First-principles data

In experiments on the (110) surface of GaAs (F-43m), the surface energy is 0.86 J/m² (zinc-blende, (110) face). Calculations on a (110)-oriented zinc-blende GaAs surface (F4̄3m, no. 216) (10.0 Å thick layer) with PBE (remark: doubtful: it includes the strain energy of another functional's geometry) yield a surface energy per unit area of 0.57 J m⁻². Calculations on an isolated sheet of HfZrSeS₅ (Pm, no. 6) (2 ML) with r²SCAN+rVV10 (remark: doubtful) yield a VBM depth below vacuum of 5.92 eV. With PBE0@PBE, we obtain for HfSiC₂ (P3m1, no. 156) a computed widest DOS gap near the Fermi level E_F of 2.461 eV and a computed HOMO-LUMO energy gap ΔE_HL of 2.461 eV. Calculations on Al at the Zn position in CdZnSeTe (R3m, no. 160) (doped with 25% aluminum) with PBE yield a lattice constant a of 4.396 Å, a lattice parameter c of 21.60 Å, a doped-site bond distance d_avg, averaged over the 4 nearest neighbours of 2.601 Å and a relative change in volume per atom of 2.113 %.